| Crystal | Symmetry | System | Method | Refractive index at 532 nm, if that lies below the direct gap | Birefringence at 532 nm, if that lies below the direct gap |
|---|---|---|---|---|---|
| K2BrClF2 | Cmcm | gap: HSE06, wavelength: 532, thickness: 500 | r²SCAN+rVV10 with independent particles and HSE06's gap, at 532 nm | 1.61 | 0.590 |
| Cd$_{2}$B$_{5}$O$_{9}$I·H$_{2}$O | P1, No. 1 | gap: HSE06, wavelength: 532, thickness: 500 | PBEsol with independent particles and HSE06's gap, at 532 nm | 1.91 | 0.056 |